MACE-MPA-0 (machine-learned potential) run on GaInAsSb (No. 156), (112̄0) face, slab thickness = 8.6 Å finished: specific surface energy = 0.40 J/m^2
DFT (PBEsol) run on In₁₀Sc₂CN₁₁ (No. 1) finished: max. atomic spin moment ms = 0.514 μB
DFT (PBEsol) run on Al₃Ti₂ (No. 83), germanium substituting for aluminum (next to 6 Al and 6 Ti), sublattice concentration 1/24 finished: density of states within about 0.4 eV of the Fermi energy = 0.608 states/eV per atom
HSE06 hybrid DFT run on TaHfGe (No. 139), (001) face, slab thickness = 14.6 Å finished: density of states within about 0.2 eV of the Fermi energy = 0.335 states/eV per atom